DFT results

| Formula | Symmetry | Theory | Remark | B/G | Speed of sound (longitudinal) [km/s] | Transverse wave speed cT [km/s] | Average speed of sound [km/s] | TD [K] | Minimum lattice thermal conductivity κ_min [W m-1 K-1] |
|---|---|---|---|---|---|---|---|---|---|
| Ni2CuSi4 | R-3m | DFT (r2SCAN) | metallic, and in good metals electrons carry most of the heat | 2.28 | 6.75 | 3.55 | 3.97 | 501 | 1.4 |
| V6MnRu | Amm2 | DFT (r2SCAN) | metallic, and in good metals electrons carry most of the heat | 2.33 | 5.77 | 3.01 | 3.37 | 428 | 1.2 |
| BiZnO3 | P-1 | DFT (r2SCAN) | - | 2.07 | 4.47 | 2.42 | 2.70 | 347 | 0.96 |
| Fe2Pd9In | P4/mmm | DFT (r2SCAN) | metallic, and in good metals electrons carry most of the heat | 2.95 | 4.83 | 2.33 | 2.62 | 317 | 0.87 |
| ScRhIn4Ga | P4/mmm | DFT (r2SCAN) | metallic, and in good metals electrons carry most of the heat | 2.26 | 4.19 | 2.21 | 2.47 | 267 | 0.63 |
| Sc6CP2S3 | C2/m | DFT (r2SCAN) | metallic, and in good metals electrons carry most of the heat | 1.38 | 7.70 | 4.67 | 5.16 | 594 | 1.4 |
| CaPd2Sn | P6_3/mmc | DFT (r2SCAN) | metallic, and in good metals electrons carry most of the heat | 1.95 | 3.86 | 2.13 | 2.38 | 257 | 0.60 |
| Ca3Ta2O8 | Cmce | DFT (r2SCAN) | - | 2.12 | 5.24 | 2.82 | 3.15 | 379 | 0.99 |
| C10H7F2MnO2 | P-1 | r2SCAN+rVV10 | - | 2.06 | 3.44 | 1.87 | 2.08 | 286 | 0.85 |
| Sc3Ir4Ga | Pmmm | DFT (r2SCAN) | metallic, and in good metals electrons carry most of the heat | 2.29 | 4.89 | 2.57 | 2.87 | 341 | 0.89 |
| NbV3Mo | C2/m | DFT (r2SCAN) | metallic, and in good metals electrons carry most of the heat | 4.36 | 5.33 | 2.23 | 2.52 | 306 | 0.91 |
| Y4Co3Zn | Pmm2 | DFT (r2SCAN) | metallic, and in good metals electrons carry most of the heat | 2.37 | 4.14 | 2.15 | 2.41 | 257 | 0.60 |
| MnV2Se2S2 | C2/m | DFT (r2SCAN) | - | 1.72 | 5.15 | 2.95 | 3.28 | 369 | 0.88 |
| C22H19NOSe | P1 | r2SCAN+rVV10 | - | 2.97 | 3.30 | 1.59 | 1.79 | 248 | 0.78 |
| Y2NiPt | Amm2 | DFT (r2SCAN) | metallic, and in good metals electrons carry most of the heat | 3.66 | 3.92 | 1.75 | 1.98 | 213 | 0.54 |
| YbCuSb | P6_3/mmc | DFT (r2SCAN) | metallic, and in good metals electrons carry most of the heat | 1.65 | 3.57 | 2.07 | 2.29 | 243 | 0.54 |